Calculated properties

optB88-vdW//rev-vdW-DF2 run on COOH on Cp-precovered Ru(0001) (1.3 Cp/nm²), A = 1.59 nm² (remark: the same calculation in rev-vdW-DF2 missed its lab check on clean surfaces) finished: formation energy relative to H2O(g), CH4(g) and H2(g) = 0.83 eV